{"compound": "MnCr₂Se₆", "space_group": "C2/m", "method": "r2SCAN+rVV10", "average Bader charge of Mn [e]": 1.12, "average Bader charge of Cr [e]": 1.20, "average Bader charge of Se [e]": -0.59}
{"compound": "KAmGeS₄", "space_group": "P2₁", "method": "r2SCAN+rVV10", "average Bader charge of K [e]": 0.85, "average Bader charge of Am [e]": 1.81, "average Bader charge of Ge [e]": 1.40, "average Bader charge of S [e]": -1.02}